Simulation summary

| Crystal | Symmetry | Case | experiment | Method | Remark | Result |
|---|---|---|---|---|---|---|
| GeSSe | Ima2, No. 46 | - | - | optB88-vdW | - | directional harmonic mean hole mass ⟨1/mh*⟩⁻¹ 1.673 m_e |
| Ag2AlGaO4 | P2/m, No. 10 | - | - | SCAN | doubtful | directional harmonic mean hole mass ⟨1/mh*⟩⁻¹ 0.774 m_e |
| Rb2InGaAs2O | Cm, No. 8 | under 4 GPa | - | r²SCAN-L | doubtful | directional harmonic mean hole mass ⟨1/mh*⟩⁻¹ 0.454 m_e |
| Mg2Zn3Se3Te2 | R3m, No. 160 | under 1 GPa | - | SOGGA | - | directional harmonic mean hole mass ⟨1/mh*⟩⁻¹ 0.303 m_e |
| SrSiO3 | Pm-3m | -1.5% biaxial strain in the (001) plane, other dimensions held | - | TASK | doubtful | directional harmonic mean hole mass ⟨1/mh*⟩⁻¹ 0.887 m_e |
| LiNaAl2Se4 | I-42m, No. 121 | lattice fixed to that of LiAgAl2Se4 | - | TASK | - | directional harmonic mean hole mass ⟨1/mh*⟩⁻¹ 1.423 m_e |
| Na2ZnSiSe4 | I-4, No. 82 | - | - | TASK | doubtful | directional harmonic mean hole mass ⟨1/mh*⟩⁻¹ 0.787 m_e |
| C6H10O6 | C2 | - | - | HSE06+D3 | doubtful | directional harmonic mean hole mass ⟨1/mh*⟩⁻¹ 3.500 m_e |
| SrSnO3 | Imma, No. 74 | (100)-plane biaxial strain: +2% | - | LMBJ | doubtful | directional harmonic mean hole mass ⟨1/mh*⟩⁻¹ 1.711 m_e |
| InAl5Sb6 | Pm | - | - | GGA-PBEsol | - | directional harmonic mean hole mass ⟨1/mh*⟩⁻¹ 0.163 m_e |
| CdSiP2 chalcopyrite | - | under uniaxial strain of -0.8% in the [110] direction | unstrained CdSiP2 (chalcopyrite, I-42d): hole mass = 0.7 m_e | WC | - | directional harmonic mean hole mass ⟨1/mh*⟩⁻¹ 0.272 m_e |
| Ag2TeI6 | R-3, No. 148 | - | - | mBJ | doubtful | directional harmonic mean hole mass ⟨1/mh*⟩⁻¹ 1.051 m_e |
| Cs4RbCuSb2 | R-3m, No. 166 | - | - | DFT-LDA | - | directional harmonic mean hole mass ⟨1/mh*⟩⁻¹ 0.873 m_e |
| TeSe3O | P1, No. 1 | under uniaxial strain of +3% in the [010] direction | - | GGA-PBEsol | doubtful | directional harmonic mean hole mass ⟨1/mh*⟩⁻¹ 0.745 m_e |
| Y2HfO5 | Cmcm, No. 63 | (001)-plane biaxial strain: +2.4% | - | r²SCAN | - | directional harmonic mean hole mass ⟨1/mh*⟩⁻¹ 1.759 m_e; strain energy 16.21 meV/atom; mean in-plane stress (negative in compression) 7.006 GPa |
| beta-GaS | P6_3/mmc, No. 194 | under uniaxial strain of -1.5% in the [11-20] direction | - | r²SCAN+D3(BJ) | - | directional harmonic mean hole mass ⟨1/mh*⟩⁻¹ 0.483 m_e; strain energy 1.920 meV/atom; uniaxial tensile stress (negative in compression) -1.840 GPa |
| CuCN | P6mm | +2.4% biaxial strain in the (11-20) plane | - | r²SCAN | - | directional harmonic mean hole mass ⟨1/mh*⟩⁻¹ 2.259 m_e; mean in-plane stress (negative in compression) 6.877 GPa |
| KAsHf2O6 | Amm2, No. 38 | under 9 GPa | - | GLLB-SC | doubtful | directional harmonic mean hole mass ⟨1/mh*⟩⁻¹ 2.974 m_e |
| Rb3KCu2P2 | Pm, No. 6 | - | - | r²SCAN | doubtful | directional harmonic mean hole mass ⟨1/mh*⟩⁻¹ 2.035 m_e |
| Li2MgSnTe4 | I-4, No. 82 | - | - | rSCAN | - | directional harmonic mean hole mass ⟨1/mh*⟩⁻¹ 0.453 m_e |
| scheelite-type LaAsO4 | - | lattice fixed to that of LaSbO4 | - | HSE | doubtful | directional harmonic mean hole mass ⟨1/mh*⟩⁻¹ 2.628 m_e |
| C12H6N2O2S2 | P2_1/c, No. 14 | under 4 GPa | - | HSE06+D3(BJ) | doubtful | directional harmonic mean hole mass ⟨1/mh*⟩⁻¹ 2.371 m_e |
| C4H20Cl6Ir2O6 | P-1, No. 2 | (001) in-plane biaxial strain of +1.6%, no out-of-plane cell relaxation | - | r²SCAN+D3(BJ) | doubtful | directional harmonic mean hole mass ⟨1/mh*⟩⁻¹ 7.948 m_e |
| Cs2KHTe2O8 | C2/m, No. 12 | - | - | r²SCAN+D3(BJ)-ATM | doubtful | directional harmonic mean hole mass ⟨1/mh*⟩⁻¹ 6.816 m_e |
| Na2Mg2AsP | P-4m2, No. 115 | - | - | r²SCAN | - | directional harmonic mean hole mass ⟨1/mh*⟩⁻¹ 0.373 m_e |
| AgCN | R3m, No. 160 | (11-20)-plane biaxial strain: -0.5% | - | mTASK | - | directional harmonic mean hole mass ⟨1/mh*⟩⁻¹ 1.859 m_e |
| C10H4Br4N2 | Cc, No. 9 | under 4 GPa | - | r²SCAN-L | doubtful | directional harmonic mean hole mass ⟨1/mh*⟩⁻¹ 5.531 m_e |
| C2Cl4N3P | Cmcm | - | - | r²SCAN+D3(BJ) | - | directional harmonic mean hole mass ⟨1/mh*⟩⁻¹ 1.808 m_e |
| Ag3TlZrS4 | P-43m, No. 215 | - | - | rMGGAC | - | directional harmonic mean hole mass ⟨1/mh*⟩⁻¹ 0.898 m_e |
| Si2GeC3 | Cm, No. 8 | (100)-plane biaxial strain: +0.8% | - | GFN1-xTB (tight binding) | - | directional harmonic mean hole mass ⟨1/mh*⟩⁻¹ 0.872 m_e |
| Ag3AsSe3 | R3c | +1.5% biaxial strain in the (0001) plane | - | r²SCAN | - | directional harmonic mean hole mass ⟨1/mh*⟩⁻¹ 0.489 m_e |
| BrI | Cmcm | -2% biaxial strain in the (001) plane | - | rSCAN | doubtful | directional harmonic mean hole mass ⟨1/mh*⟩⁻¹ 1.456 m_e |